ordered Sn0.5Ge0.5 in Pmna, +2% uniaxial strain along [010] | MS-B86bl | electronic DOS in a window of about ±0.2 eV centered on the Fermi energy: 0.095 states/eV per atom
B3InSb4 in Cm | r²SCAN+rVV10 | electronic DOS in a window of about ±0.2 eV centered on the Fermi energy: 0.083 states/eV per atom